## PbSn3SeS3 (Amm2)
DFT (PBEsol) results
remark: doubtful: the cell and its end members may not have kept one structure
energy of mixing from PbSn3Se4 and PbSn3S4 in the Cmmm structure: 5.966 meV/atom

## PbSn3Se2S2 (Cmmm)
LDA (VWN) results
remark: doubtful: it includes the strain energy of another functional's geometry
energy of mixing from PbSn3Se4 and PbSn3S4 in the Cmmm structure: 17.34 meV/atom